Within r²SCAN + a wind-force scattering model, the jump of one solute Sn atom into a neighboring Ir vacancy in Ir [Fm-3m] (2.72 Å jump with fractional vector 0, 0.5, 0.5) (remark: this method missed its lab check; its sign is often wrong in transition metals) is found to have an electron-wind coefficient K, the wind's effective charge times the resistivity (negative if pushed along the electron flow) (current along the jump) of 66 μΩ cm. copper (Cu) [Fm-3m] (uniaxial tension along [111] superimposed on a constant hydrostatic pressure of 4 GPa, other stress components relaxed, stress and strain relative to the hydrostatic state) was studied in DFT-r2SCAN (remark: past the first instability in r2SCAN), where its strain enthalpy (at 22.5% tensile strain) equals 279.2 meV/atom, its strain enthalpy (at 25% tensile strain) equals 324.4 meV/atom, its strain enthalpy (at 27.5% tensile strain) equals 369.0 meV/atom and its strain enthalpy (at 30% tensile strain) equals 412.5 meV/atom. an O vacancy with 2 N in place of 2 O beside it near the interface of amorphous Al2O3 on amorphous InGaZnO4 (0.6 Å into the a-Al2O3 from interface 1) was studied in DFT-r2SCAN (remark: one site in one model; a metastable level in HSE06; includes a wider rearrangement of the stack; the same calculation in HSE06 missed its lab check), where its transition level above valence band of amorphous InGaZnO4 (+3/+2) equals 0.39 eV, its transition level above valence band of amorphous InGaZnO4 (+2/+1) equals 0.72 eV and its transition level above valence band of amorphous InGaZnO4 (+1/0) equals 0.96 eV. Within a mean-field microkinetic model on optB88-vdW//rev-vdW-DF2 (worse than guessing on published processes), thermal ALD of Ru on Ru(0001) from Ru(acac)3, then Zn(C2H5)2 (doses: 10 Pa for 2 s then 100 Pa for 10 s, with 5 s purges, acac: acetylacetonate) (remark: this model missed its lab check; the model has no sink for the precursor's carbon, so any that stays limits growth; no growth of Ru, with solid C favoured; that may be false, as this functional puts deposition too far uphill) is found to have a net Ru growth per cycle (100 °C) of 0.00 atoms/nm², a net Ru growth per cycle (200 °C) of 0.00 atoms/nm², a net Ru growth per cycle (300 °C) of 0.00 atoms/nm² and a net Ru growth per cycle (400 °C) of 0.00 atoms/nm². An O atom (neighbours Zn at 1.94 Å (which has 4 O), Zn at 1.95 Å (4 O), In at 2.11 Å (5 O), Zn at 2.33 Å (5 O)) in amorphous InGaZnO4 (a-InGaZnO4) (pristine, quenched model 1, 1 eV broadening, energies calibrated against the measured ZnO peak) was studied in LAK with a full core hole on r²SCAN geometries (remark: not checked against measurements; a learned potential made the glass), where its peak cross-section of the O K-edge absorption (1st of 2 peaks) equals 1.08 Mb and its peak cross-section of the O K-edge absorption (2nd of 2 peaks) equals 0.44 Mb. the gas-phase dissociative ionization e⁻ + Al(SiH3)Cl2 → Al(SiH3)Cl⁺ + Cl + 2 e⁻ was studied in ωB97M-V//ωB97X-D3(BJ) (remark: not checked against measurements), where its thermochemical threshold energy at 0 K equals 11.71 eV. Within DFT-r2SCAN, a boron substitutional on silicon in beta-silicon nitride (lowest-energy configuration for each charge state) (remark: not checked against measurements) is found to have a lowest principal value of the elastic dipole (positive if it expands the crystal) (charge -1, Fermi level at the valence band top) of -11.5 eV, a middle principal value of the elastic dipole (positive if it expands the crystal) (charge -1, Fermi level at the valence band top) of -10.7 eV and a highest principal value of the elastic dipole (positive if it expands the crystal) (charge -1, Fermi level at the valence band top) of -10.6 eV. Within r²SCAN-D4/SMD//B3LYP-D4, Si–N bond cleavage in the silicon oxynitride cluster model Si(NHSiH3)(OSiH3)(OH)-NHSiH3 by H3PO4 in aqueous solution (microsolvated by 3 extra waters, 1 mol/L etchant, associative route, not the most favorable path found) (remark: this method missed its lab check; ωB97M-V's Si-N barriers are far below those from measured etch rates) is found to have a Gibbs energy barrier at 25 °C (largest rise from the reactants or any minimum reached first) of 47.7 kJ/mol. the fragmentation of adsorbed Si2H6 into adsorbed SiH3SiH2 and one hydrogen adatom on the Si-terminated (111) face of C54 TiSi2 precovered with bromine at an areal density of 8.8 atoms/nm² (in-plane cell area 1.36 nm²) was studied in r²SCAN+rVV10//rev-vdW-DF2 (remark: the same calculation in rev-vdW-DF2 missed its lab check on clean surfaces' barriers; the layer has a lower arrangement that the search missed; the surface itself rearranges; the search may have missed a lower arrangement of the layer; may include a further rebuilding of the surface; the layer is metastable), where its energy of the transition state relative to the gas-phase reactant equals 1.35 eV. Within DFT-r2SCAN, the hydrogen-carbon pair (H_i–C_O) in baddeleyite-type hafnia (charge +3, at a 3-fold site of O, C1 symmetry, local vibrational mode: the 5th highest of 5, an asymmetric O-C-O stretch) (remark: its lab check passed, but had no case like this) is found to have a harmonic wavenumber of 888 cm-1 and a harmonic wavenumber (¹³C in place of ¹²C at the defect's C) of 867 cm-1. Within r²SCAN-D4//PBE0-D3(BJ), the gas-phase reaction Mg(OiPr)2 → MgH(OiPr) + Me2CO (remark: not checked against measurements) is found to have a reaction enthalpy at 298 K of 155.5 kJ/mol. Within r²SCAN on r²SCAN+rVV10 geometries, the reaction P=O + HF → P(F)-OH of one molecule with one P=O bond in PSG with a cation fraction P/(P + Si) of 1/9 (model Si32P4O74) (single site picked for low TS energy, d(P=O) = 1.46 Å, attacked P coordination 4 O, double-bond O coordination 1 P) (remark: barely checked against measurements; the glass is a bond-switching model; other bonds change too; probably about 0.2 eV too low, to judge by coupled cluster on molecules; the highest of 2 saddles) is found to have a transition-state energy (relative to the free gas and the empty glass) of 0.16 eV and an activation barrier (from the molecule's lowest state beside the bond) of 0.65 eV.